Calculated properties

HSE06 ΔSCF on r2SCAN+rVV10 geometries predicts that a C atom (in C2H8NSi; bonded to 3 H and N; one of 2 alike) of reacted SiH3(NMe2) (split into C2H8NSi (on N and Si) and H (on Si)) on bare β-Si₃N₄ (0001) surface (at a coverage of 0.67/nm²) (remark: not checked against measurements; the surface is metastable, as it has a lower form; other products may be lower) has a core-level C 1s binding-energy shift (relative to C bonded to 3 H and N in gaseous SiH3(NMe2)) of 0.29 eV. PBEsol ΔSCF on r2SCAN+rVV10 geometries predicts that a C atom (in C3H9OSi; bonded to 3 H and Si; C-Si 1.88 Å) of reacted SiMe3(OH) (split into C3H9OSi (on Hf) and H (on O)) on clean monoclinic HfO₂(1̄11) surface (at a coverage of 0.76/nm²) (remark: not checked against measurements; other products may be lower) has a core-level C 1s binding-energy shift (relative to C bonded to 3 H and Si in gaseous SiMe3(OH)) of -0.87 eV. r2SCAN ΔSCF on r2SCAN+rVV10 geometries gives a C atom (in C4H9S; bonded to 2 H and 2 C; one of 2 alike) of reacted BuSH (split into C4H9S (on Zr) and H (on O)) on hydroxylated (1̄11) face of monoclinic-phase ZrO₂ bearing 4.5 bridging OH groups per square nanometer (at a coverage of 0.75/nm²) (remark: not checked against measurements; other products may be lower) a core-level C 1s binding-energy shift (relative to C bonded to 2 H and 2 C in gaseous BuSH, the lower in binding energy of 2 such) of -1.52 eV, an initial-state part of the C 1s shift (relative to C bonded to 2 H and 2 C in gaseous BuSH, the lower in binding energy of 2 such) of -0.26 eV and a final-state (screening) part of the C 1s shift (relative to C bonded to 2 H and 2 C in gaseous BuSH, the lower in binding energy of 2 such) of -1.26 eV. PBEsol ΔSCF on r2SCAN+rVV10 geometries predicts that a C atom (in a molecule with no bond to the surface; bonded to 3 H and C; one of 3 alike) of intact adsorbed tBuCOOH on TMS-functionalized α-cristobalite SiO₂(101) with 2.4 O-TMS and 2.4 OH per nm² (at a coverage of 0.61/nm²) (remark: not checked against measurements; one of several forms of this termination; at best metastable, as a reacted form is lower) has a core-level C 1s binding-energy shift (relative to C bonded to 3 H and C in gaseous tBuCOOH, a mean over 3 such atoms) of -0.81 eV.